Simulation summary

* the (41-52) twin boundary in WC-type TaN: DFT-r2SCAN (remark: a lower structure may exist) shortest N-N distance 2.61 Å, shortest N-Ta distance 1.96 Å, shortest Ta-Ta distance 2.82 Å